Compound  Space group  Case  Functional  Remark  Result
HfTe2  P6_3mc  -  r²SCAN+rVV10  doubtful  average DOS within approximately ±0.4 eV of the Fermi level 0.185 states/eV per atom
AuAg14Zn  Amm2  -  HISS  -  average DOS within approximately ±0.4 eV of the Fermi level 0.207 states/eV per atom
VIr4Ga3  C2/m  Ga-site Hg (Hg(Ga)) (next to 8 Ir and 4 V), 1 in 12  PBEsol  doubtful: it relaxed to a cell whose proportions differ from the given one's by over 8%  average DOS within approximately ±0.4 eV of the Fermi level 0.526 states/eV per atom; spin polarization near the Fermi level 14.43 %; total magnetization of the cell 0.772 μ_B; maximum atom-resolved spin moment 0.223 μ_B
MgSc3Ir2  P4/mmm  Ca substituting for Mg, 1 in 4  LDA  -  average DOS within approximately ±0.4 eV of the Fermi level 0.717 states/eV per atom
Au8Al3  R-3c  -  r²SCAN+SOC  -  average DOS within approximately ±0.4 eV of the Fermi level 0.193 states/eV per atom
Hf5AgSn3  P6_3/mcm  Hf-site Zr (ZrHf) (7-fold site), 1 in 20  HSEsol  -  average DOS within approximately ±0.4 eV of the Fermi level 0.542 states/eV per atom
α-MoB2  P6/mmm  -  PBEsol  -  average DOS within approximately ±0.4 eV of the Fermi level 0.492 states/eV per atom
ScNiAl4  P21/m  Ga substituting for Al (4-fold site), 1 in 16  PBEsol  -  average DOS within approximately ±0.4 eV of the Fermi level 0.329 states/eV per atom